Simulation summary

With r2SCAN + T-matrix and Boltzmann transport, we obtain for a gold dopant on a carbon site in 3C-SiC (net charge +3 per defect, number density 1 x 10^20/cm^3, scattering by free charge carriers excluded) (remark: this method missed its lab check on dopants that give free carriers) a lattice thermal conductivity κL at room temperature in the mass-only approximation for defect scattering of 165 W/m·K.
With LC-ωPBE-D3(BJ)/SMD//B3LYP-D4, we obtain for the aqueous cleavage of the Si-O bond of Si(OH)2F-OSiH3 (a cluster model of SiO2) by acid hydrolysis with H3O⁺ (4 further explicit waters, etchant at 1 mol/L, associative path) (remark: this method missed its lab check; probably too high, as the hydronium must stay beside the bond) a ΔGRC relative to isolated reactants (T = 25 °C) of 18.2 kJ mol⁻¹, a Gibbs energy of activation Δ‡G for TS1 measured from the isolated reactants (formation of the Si-O bond, 25 °C) of 56.3 kJ mol⁻¹, a ΔG of the first intermediate (adduct) vs. separated reactants at 25 °C of 45.0 kJ mol⁻¹, a G(INT2, adduct) − G(separated reactants) at 25 °C of 65.7 kJ mol⁻¹, a G_rel of the 3rd TS (H transfer, T = 25 °C, zero at separated reactants) of 70.6 kJ mol⁻¹ and a G_rel of the 3rd intermediate (adduct, T = 25 °C, zero at isolated reactants) of 63.1 kJ mol⁻¹.
With rev-vdW-DF2, we obtain for H(ads) on Mo(110) precovered with C5H5 at 1.7 groups/nm² (A = 1.75 nm²) (remark: this method missed its lab check on clean surfaces) a formation energy E_f with respect to gaseous H₂ of -0.68 eV.
With r2SCAN+rVV10, we obtain for Ge-doped rutile TiO₂ (7 Ge replacing Ti in 8 formula units) (one quasi-random cell, stress-free, space group Immm) (remark: not checked against measurements) a Ti effective coordination number of 6, a maximum atomic displacement of Ti relative to its ideal position of 0.00 angstrom and a maximum atomic displacement of O relative to its ideal position of 0.05 angstrom.